* BaIn₆AlGa [#99]: HSE (remark: doubtful: the cell and its end members may not have kept one structure) mixing energy relative to BaIn₆Ga₂ and BaIn₆Al₂ in the P4/mmm structure 0.525 meV atom⁻¹